At the B3PW91 level, CuAgGa₂Br₈ in C2 (at 3 GPa) shows a theoretical band gap of 3.73 eV. According to vdW-DF3-opt1, Na3Au2I in P4/mmm has a theoretical band gap of 0.00 eV. According to MS-B86bl, GaAl₂PSb₂ in P3m1 has a theoretical band gap of 0.00 eV. According to HSE06, MoAgPt in I4mm (on the lattice of MoRhPt) has a theoretical band gap of 0.00 eV.